r2SCAN gives a (101)-oriented PaMn2Ga2 surface (space group I4/mmm) a γ_surf of 2.0 J/m^2.

r²SCAN+rVV10 gives a (11-24)-oriented NiAs-type magnesium telluride surface a γ_surf of 0.5 J/m^2.

r2SCAN gives a (01-13)-oriented CuScS2 surface (space group P3m1) a γ_surf of 0.6 J/m^2.

PBEsol predicts that a (10-14)-oriented ScTi4Co3Pd12 surface (space group R3m) has a γ_surf of 2.1 J/m^2.